alpha-Ga2O3 (space group R-3c), Ta on Ga's site, charge +2, no free-carrier scattering, 1e20 defects/cm³, averaged over directions | HSE06 (partly with r2SCAN force constants) + T-matrix and Boltzmann transport (remark: the same calculation in r2SCAN missed its lab check on dopants that give free carriers; the defect's scattering is probably a little low) | lattice thermal conductivity κ$_L$ at 300 K including only the force-constant perturbation of the defect 13.4 W m⁻¹ K⁻¹
single Ru adatom at the triangular-microfacet B-type step edge of Ru(0001), Si-substituted at every third edge site | transition-state theory on PBEsol (remark: the same calculation in r2SCAN+rVV10 missed its lab check on barriers; functionals disagree on its spin; the added element's arrangement is assumed) | hopping rate per path along the step edge, at its foot, at 25 °C 0.60 s⁻¹ | hopping rate per path along the step edge, at its foot, at 100 °C 190 s⁻¹ | hopping rate per path along the step edge, at its foot, at 250 °C 130000 s⁻¹ | hopping rate per path along the step edge, at its foot, at 400 °C 5e+06 s⁻¹
low-density amorphous InGaZnO$_4$ (4.75 g/cm³), O atom (neighbours In at 2.09 Å (which has 5 O), In at 2.14 Å (5 O), In at 2.22 Å (5 O), In at 2.32 Å (5 O); 2.66 Å from the defect) at an O vacancy (charge +2; the missing O was bonded to 3 In; nearest metals In at 2.3 Å, In at 2.5 Å, In at 2.7 Å, Ga at 3.2 Å and Ga at 3.6 Å) | LAK on r2SCAN geometries (remark: such values missed their lab check; a learned potential made the glass) | ¹⁷O NMR quadrupolar coupling parameter C_Q -2.98 MHz | asymmetry η$_Q$ of the quadrupole coupling tensor 0.55
Ir$_3$Li (space group Imm2), r2SCAN cell and atomic positions, with b > c > a | LAK | ballistic conductance per unit area across the (001) plane 0.819 ×10¹⁵ S/m² | ballistic conductance per unit area across the (100) plane 1.15 ×10¹⁵ S/m² | ballistic conductance per unit area across the (010) plane 0.696 ×10¹⁵ S/m² | ballistic conductance per unit area across the (110) plane 1.14 ×10¹⁵ S/m² | ballistic conductance per unit area across the (101) plane 1.08 ×10¹⁵ S/m² | ballistic conductance per unit area across the (011) plane 0.825 ×10¹⁵ S/m²